DFT results

According to r2SCAN+U, CoMn2ReO6 in P-1 has a magnetic moment of 0.20 μ_B/atom. At the r2SCAN+rVV10 level, Br2Eu2S in P-3m1, trigonal (remark: the magnetic order is undecided) shows a magnetic moment of 2.80 μ_B/atom. At the r2SCAN+rVV10 level, Se2SnTa in P6_3/mmc, hexagonal shows a magnetic moment of 0.00 μ_B/atom. According to PBE, IrSeSn in P2_1/c, monoclinic has a magnetic moment of 0.00 μ_B/atom. According to r2SCAN, Li4InSbO6 in C2 has a magnetic moment of 0.00 μ_B/atom. According to r2SCAN+rVV10, BrClFTi in P4_2mc, tetragonal (remark: the magnetic order is undecided) has a magnetic moment of 0.25 μ_B/atom. At the r2SCAN level, GdO3Ru in Pnma, orthorhombic shows a magnetic moment of 1.20 μ_B/atom. According to r2SCAN, TiMn2Rh4Ge in P4/nmm has a magnetic moment of 1.24 μ_B/atom. At the r2SCAN+rVV10 level, BaMnSb2 in I4/mmm, tetragonal shows a magnetic moment of 0.00 μ_B/atom. At the r2SCAN level, Lu4BiO4Br in Imma shows a magnetic moment of 0.00 μ_B/atom. According to PBE, GeRuY in P4/nmm, tetragonal has a magnetic moment of 0.00 μ_B/atom. According to r2SCAN+U+rVV10, MnO2Rb in P2_1/m, monoclinic has a magnetic moment of 0.00 μ_B/atom.